cubic HfC (100)/hexagonal ZrB2 (10-11) interface; r2SCAN+rVV10; interfacial work of separation: 2.40 J/m2; minimum atom–atom distance between film and substrate: 1.68 angstrom; work function of the film minus that of the substrate: 0.0213 eV
orthorhombic PdSi (101)/cubic PbTe (100) interface; r2SCAN+rVV10 (remark: this method failed a lab check: work of separation); interfacial work of separation: 1.02 J/m2
P-3m1 NiTe2(0001) on P-3m1 HfS2(0001); r2SCAN+rVV10 (remark: this method failed a lab check: work of separation); interfacial work of separation: 0.306 J/m2
perovskite Ti3AlC (111)/antiperovskite Ti3InN (111) interface, coincidence cell 2; r2SCAN+rVV10; interfacial work of separation: 5.50 J/m2; minimum atom–atom distance between film and substrate: 2.09 angstrom; work function of the film minus that of the substrate: 0.784 eV
orthorhombic Ba2ZnSb2 (010)/orthorhombic Pb3O4 (100) interface; r2SCAN+rVV10; interfacial work of separation: 0.940 J/m2; minimum atom–atom distance between film and substrate: 2.48 angstrom; interfacial dipole: -2.03 eV
Fm-3m Cu(110) on P4/ncc Sr3SiO5(101), fit 2; r2SCAN+rVV10 (remark: this method failed a lab check: work of separation); interfacial work of separation: 1.19 J/m2
hexagonal WN (10-10)/cubic VN (100) interface; r2SCAN+rVV10; interfacial work of separation: 2.38 J/m2; minimum atom–atom distance between film and substrate: 2.07 angstrom; work function of the film minus that of the substrate: 1.27 eV
rhombohedral Ni3S2 (10-11)/fcc Ni (100) interface; r2SCAN+rVV10; interfacial work of separation: 2.87 J/m2; minimum atom–atom distance between film and substrate: 2.16 angstrom; work function of the film minus that of the substrate: -0.282 eV